Simulation summary

r2SCAN with HSE06 band edges predicts that substitutional Li on the Mg site in rhombohedral magnesium orthotellurate [R3] (3a position with (x, y, z) = (0, 0, 0.49)) (remark: further charges may be stable) has a ZPL position for electron capture by a center of charge 0 of 3.23 eV, a reorganization energy for electron capture by the q = 0 defect of 1.28 eV, an average phonon energy for electron capture in charge state 0 of 63 meV, a S (Huang–Rhys, lower bound) for e⁻ capture at q = 0 of 20.3, a classical electron capture barrier ΔEb (initial charge 0) of 0.74 eV and an emission peak energy for radiative electron capture in charge state 0 of 1.95 eV. r2SCAN with HSE06 band edges gives a N-site vacancy in tetragonal Li8N2Te [I41md] (at the chemical potential limit most favorable to the defect) a defect formation energy of the -3 charge state for EF at the valence band edge of 13.04 eV. r2SCAN with HSE06 band edges gives substitutional Al on the Sn site in monoclinic stannic selenite [P21/c] (remark: further charges may be stable) an acceptor ionization energy (−1/0) of 1.20 eV and a charge-state transition level (−1/0) under the CBM of 3.75 eV. r2SCAN meta-GGA gives a hexagonal Pd3B(10-11) slab [P6322] (half a plane of Pd termination above Pd and Pd) a specific surface energy of 1.60 J/m2. r2SCAN with HSE06 band edges predicts that Li on Zn's site in Zn8Se7S [F-43m] (site 16e at 0.62 0.62 0.62, in the growth that favours it most) has a defect formation energy of the +1 charge state for EF at the valence band edge of 1.37 eV, a defect formation energy of the 0 charge state for EF at the valence band edge of 1.00 eV and a defect formation energy of the -1 charge state for EF at the valence band edge of 1.12 eV. CCSD(T) embedded in RPA+ gives Au migration by the interstitial mechanism in Si (diamond-cubic, charge +1) an activation energy for 3D migration of 0.08 eV. r2SCAN meta-GGA predicts that the (0001) facet of trigonal rubidium hexafluorohafnate(IV) [P-3m1] (Rb termination above 3 F, from the bulk band edges) has a valence band maximum below the vacuum level of 8.52 eV. HSE06 hybrid DFT predicts that the (0001) surface of LiRuF6 [R-3] (ending in half a plane of Li over 3 F, from the bulk band edges) has an electron affinity χ of 7.26 eV.